Computed values

When lutetium zirconium oxide (Lu2Zr2O7) in C2/m is calculated with HSE06, the shortest distance between two atoms is 1.936 Å. When Cu3Au-type Ni3Mn is calculated with r2SCAN, the largest spin moment on one atom is 3.615 μB. Experiment gives it an ordered moment of 3.15 μB (for Mn, atomically ordered alloy, approximate value). When Ag4Al5 in C2/m is calculated with v2-sregTM, the density of states within about 0.4 eV of the Fermi level is 0.318 states/eV per atom. When a Bi atom occupying a Si lattice site in CaIrO3-type magnesium metasilicate (x_Bi = 25%) is calculated with r2SCAN, the net spin moment of the cell is 1 μB and the largest spin moment on one atom is 0.420 μB. When Pd8Cu3 in C2/m is calculated with PBEsol (remark: without LO-TO splitting), the highest zone-center phonon is 231 cm⁻¹. We ran LDA on the (110) surface of TaWMo2 in P4/mmm (9.0 Å film) (remark: doubtful: it includes the strain energy of another functional's geometry) and found that its surface energy is 3.43 J/m². When Sc4SiTe3 in I4/mmm is calculated with HSE06, the density of states within about 0.4 eV of the Fermi level is 0.367 states/eV per atom. We ran PBEsol on a neutral vacancy on the In sublattice (next to 6 Pd) in PdIn intermetallic in C2/m (30 atoms/cell) and found that its density of states within about 0.4 eV of the Fermi level is 0.397 states/eV per atom. When TlRuTeO6(11-20) in P312 (thickness t = 5.3 Å) is calculated with HISS (remark: doubtful), the electron affinity is 6.30 eV. We ran N12 on FeSb2O6(100) in P4_2/mnm (thickness t = 4.7 Å) and found that its calculated band gap is 0.00 eV. We ran HISS on CaZn3Ga in I4mm and found that its density of states within about 0.2 eV of the Fermi level is 0.334 states/eV per atom. We ran EAM (force field) on Zr3Al2 intermetallic in P4_2/mnm and found that its volume is 21.1 Å³ per atom. When cesium silver rhodium fluoride (Cs2AgRhF6) in Fm-3m is calculated with MS1, the calculated smallest direct gap is 2.187 eV. When a neutral vacancy on the Mn sublattice in MnFePt2Ni4 intermetallic in Pmm2 (32 atoms/cell) is calculated with r2SCAN, the mean outward shift of the defect site's first shell of neighbours is -0.039 Å and the largest shift of a host atom is 0.086 Å. When Sb substituting for Te in Mg3Se2Te in Cc (1 in 8) is calculated with PBEsol, the calculated widest gap near the Fermi level is 1.298 eV and the calculated gap between filled and empty levels is 0.401 eV. We ran r2SCAN on an Al atom occupying an In lattice site in YCu4In intermetallic in F-43m (1/4 substitution) and found that its calculated gap between filled and empty levels is 0.000 eV. We ran SevenNet-l3i5 (machine-learned potential) on a neutral interstitial O atom in SrMgInAl2 intermetallic in Imm2 (25-atom cell, chemical potentials of the pure elements) and found that its formation energy is -3.70 eV. We ran PBEsol on a neutral vacancy on the Te sublattice in Pb3S2Te in P-1 (24-atom cell, chemical potentials of the pure elements) and found that its formation energy is 1.80 eV. We ran HSE06 on a Si atom occupying a Ga lattice site (site 1 of 2) in gallium aluminum nitride (Ga2AlN3) in P31m (1/12 substitution) (remark: doubtful: it includes the strain energy of another functional's geometry) and found that its substitution energy is 0.99 eV. When a neutral As vacancy in InAlAsSb in Pmn21 (32-atom cell, from the pure elements) is calculated with r2SCAN+D4 (remark: doubtful: it includes the strain energy of another functional's geometry), the formation energy is 3.26 eV. We ran r2SCAN on a Pt atom occupying a Rh lattice site in MgRh2 intermetallic in Fd-3m (1/16 substitution) and found that its lattice constant a is 7.249 Å, its mean distance from the doped site to its 6 nearest neighbours is 2.589 Å and its change in volume per atom is 0.505 %. When a neutral Te-on-Se antisite defect in Zn3MgSeTe3 in Cm (32-atom cell, chemical potentials of the pure elements) is calculated with AM05 (remark: doubtful: it includes the strain energy of another functional's geometry), the formation energy is 0.78 eV. We ran LDA+U on strontium zirconium manganese oxide (Sr2ZrMnO6) in Fm-3m (remark: not the ground state) and found that its largest spin moment on one atom is 2.882 μB. When a Cu atom occupying a Ni lattice site (site 1 of 2) in Ni2Pd2TiHf2Sb4 in P1 (1/6 substitution) is calculated with r2SCAN, the lattice constant a is 4.105 Å, the lattice constant b is 6.758 Å, the lattice constant c is 7.635 Å, the mean distance from the doped site to its 9 nearest neighbours is 2.702 Å and the change in volume per atom is 0.562 %. We ran r2SCAN+rVV10 on TlAu3O6 in C2/m and found that its hole mass (harmonic mean over directions) is 1.253 m_e. We ran MS-PBEl on a neutral vacancy on the Al sublattice (site 1 of 3) in La2Au3AgAl4 intermetallic in P-4m2 (30 atoms/cell) and found that its density of states within about 0.4 eV of the Fermi level is 0.580 states/eV per atom. When Ni6InSn intermetallic in P-6m2 is calculated with r2SCAN, the volume is 12.6 Å³ per atom. We ran BEEF-vdW on a (001) film of Ta4NbC5 (about 9 Å thick, with V for the outermost Ta) and found that its work function is 4.30 eV. We ran r2SCAN+D3(BJ)-ATM on a (110) slab of lithium barium ruthenium oxide (LiBa2RuO6) in Fm-3m (thickness t = 8.5 Å) and found that its density of states within about 0.2 eV of the Fermi level is 0.342 states/eV per atom, its spin polarisation near the Fermi level is 98.98 % and its largest spin moment on one atom is 1.007 μB. We ran vdW-DF-C09 on a (100) slab of lanthanum ruthenium iridium phosphide (LaRuIrP2) in P4/nmm (thickness t = 4.2 Å) (remark: doubtful) and found that its density of states within about 0.2 eV of the Fermi level is 0.733 states/eV per atom. When HgAg2SiSe3Te(010) in Cm (thickness t = 16.7 Å) is calculated with HISS+SOC, the calculated smallest direct gap is 1.767 eV. We ran TASK on a (101) slab of Ti2TaMn3 intermetallic in P4/mmm (thickness t = 11.3 Å) (remark: doubtful) and found that its work function is 3.26 eV.